{"compound": "(10-14)-oriented NiCl2 surface", "system": "ligand transfer Cl* + Ga(CH3)3 → CH3* + GaCl(CH3)2, which hands CH3 to a top Ni atom (originally bonded to 5 Cl), cell area 1.44 nm²", "method": "r2SCAN+rVV10", "remark": "its electronic state is in doubt; the product has a lower form", "length of the new C-Ni bond in the product [Å]": 1.96}